formula & space group & case & method & remark & substitutional energy [eV] \\
\hline
WMoS$_{2}$Te$_{2}$ & R3m & sulfur-site bismuth (Bi$_{\mathrm{S}}$) (next to 3 Mo), 1 in every 8 substituted & HSE06 & doubtful: it includes the strain energy of another functional's geometry & 2.14 \\
BaMgLa$_{2}$O$_{5}$ & Immm & barium-site cesium (Cs$_{\mathrm{Ba}}$), 1 in every 5 substituted & LDA & doubtful: it includes the strain energy of another functional's geometry & 3.84 \\
La$_{2}$Au$_{4}$Ga$_{3}$Al & C222 & gold-site palladium (Pd$_{\mathrm{Au}}$) (site 2 of 3), 1 in every 12 substituted & TM & doubtful: it includes the strain energy of another functional's geometry & -0.32 \\
Hg$_{5}$ZnS$_{3}$Se$_{3}$ & P3m1 & sulfur-site phosphorus (P$_{\mathrm{S}}$) (site 3 of 3), 1 in every 9 substituted & PET-OMat-S (machine-learned potential) & - & 1.18 \\